DFT results

Calculations on a neutral chromium vacancy in lanthanum chromium aluminum oxide La$_{2}$CrAlO$_{6}$ (R-3, no. 148) (40-atom cell, from the pure elements) with DFT (PBE) yield a formation energy of 4.98 eV.
Calculations on a neutral interstitial lithium atom in lanthanum yttrium oxide La$_{5}$YO$_{9}$ (Cm, no. 8) (30-atom cell, from the pure elements) with DFT (PBEsol) yield a formation energy of 1.84 eV.
With r²SCAN+SOC, we obtain for neutral germanium on the silicon site in Hf$_{2}$V$_{2}$GeSi (P4mm, no. 99) (24-atom cell, from the pure elements) (remark: doubtful: it includes the strain energy of another functional's geometry) a formation energy of 0.32 eV.
Calculations on a neutral oxygen vacancy (4-fold site) in ScLaBiFeO$_{6}$ (R3, no. 146) (30-atom cell, from the pure elements) with DFT (PBEsol) (remark: not the ground state) yield a formation energy of 4.08 eV.
With DFT (PBEsol), we obtain for a neutral thorium vacancy (18-fold site) in intermetallic Th$_{2}$Ni$_{17}$ (P6$_{3}$/mmc, no. 194) (38-atom cell, Th-rich) a formation energy of 6.38 eV.
Calculations on a neutral O vacancy (next to 3 In and 1 Zn) in CdZnIn4O8 (F-43m) (28-atom cell, from the pure elements) with SevenNet-0 (machine-learned potential) yield a formation energy of 3.83 eV.
With DFT (PBEsol), we obtain for a neutral oxygen vacancy (site 2 of 2) in hafnium zirconium titanium oxide HfZrTi$_{2}$O$_{8}$ (I-4, no. 82) (24-atom cell, from the pure elements) a formation energy of 5.58 eV.
Calculations on neutral zirconium on the titanium site in zirconium titanium nitride ZrTiN$_{2}$ (R-3m, no. 166) (32-atom cell, from the pure elements) with PET-OMat-S (machine-learned potential) yield a formation energy of 0.00 eV.
Calculations on a neutral aluminum vacancy in gallium aluminum phosphide GaAlP$_{2}$ (P-4m2, no. 115) (32-atom cell, from the pure elements) with MACE-MPA-0 (machine-learned potential) yield a formation energy of 3.20 eV.
Calculations on a neutral oxygen vacancy in tetragonal rutile SnO$_{2}$ (24-atom cell, O-rich) with MACE-MPA-0 (machine-learned potential) yield a formation energy of 4.35 eV.
With DFT-LDA, we obtain for a neutral gallium vacancy in a sheet of gallium selenide GaSe (36-atom cell, Se-rich) (remark: doubtful: it includes the strain energy of another functional's geometry) a formation energy of 1.72 eV.
With SevenNet-l3i5 (machine-learned potential), we obtain for a neutral indium interstitial in indium aluminum nitride InAlN$_{2}$ (Cm, no. 8) (36-atom cell, from the pure elements) a formation energy of 6.43 eV.
Calculations on a neutral silicon vacancy (next to 4 C) in Si$_{4}$C$_{3}$Ge (Amm2, no. 38) (48-atom cell, from the pure elements) with PET-MAD-S 1.6 (machine-learned potential) yield a formation energy of 3.74 eV.
With SevenNet-0 (machine-learned potential), we obtain for a neutral tin vacancy (next to 1 Si and 3 Sn) in Sn$_{2}$GeSi (R3m, no. 160) (28-atom cell, from the pure elements) a formation energy of -0.05 eV.
Calculations on a neutral interstitial lithium atom in PbCdSeTe (R3m, no. 160) (28-atom cell, from the pure elements) with r2SCAN meta-GGA (remark: doubtful) yield a formation energy of -0.67 eV.
With r2SCAN meta-GGA, we obtain for a neutral Si vacancy (site 3 of 3) in Ge3Si3N8 (Pm) (28-atom cell, from the pure elements) a formation energy of 11.40 eV.
With PET-OMat-S (machine-learned potential), we obtain for a neutral Na vacancy (site 4 of 4) in Na4Mg4Sb3P (Cm) (48-atom cell, from the pure elements) a formation energy of 1.34 eV.
With DFT-LDA, we obtain for a neutral interstitial xenon atom in indium gallium sulfide In$_{3}$GaS$_{6}$ (R3, no. 146) (30-atom cell, from the pure elements) (remark: doubtful: it includes the strain energy of another functional's geometry) a formation energy of 2.82 eV.
Calculations on a neutral P-on-Al antisite in Al2NP (R-3m) (28-atom cell, from the pure elements) with DFT (PBE) (remark: doubtful: it includes the strain energy of another functional's geometry) yield a formation energy of 0.52 eV.
Calculations on a neutral oxygen interstitial in barium strontium titanium oxide BaSrTi$_{2}$O$_{6}$ (Amm2, no. 38) (30-atom cell, from the pure elements) with r2SCAN meta-GGA (remark: doubtful: it includes the strain energy of another functional's geometry) yield a formation energy of 1.52 eV.
Calculations on neutral zirconium on the hafnium site in hafnium zirconium tin oxide Hf$_{2}$ZrSnO$_{8}$ (Fmm2, no. 42) (24-atom cell, from the pure elements) with MACE-MPA-0 (machine-learned potential) yield a formation energy of 0.54 eV.
Calculations on neutral tin on the lithium site in intermetallic LiPd$_{2}$Sn (Fm-3m, no. 225) (32-atom cell, from the pure elements) with PET-MAD-S 1.6 (machine-learned potential) yield a formation energy of 1.56 eV.
With PET-OMat-S (machine-learned potential), we obtain for a neutral tantalum vacancy in titanium niobium tantalum silicide Ti$_{2}$NbTaSi$_{4}$ (Pmmm, no. 47) (32-atom cell, from the pure elements) a formation energy of 1.55 eV.
Calculations on neutral silicon on the germanium site in zinc-blende SiGe (32-atom cell, Ge-rich) with r2SCAN meta-GGA yield a formation energy of -0.05 eV.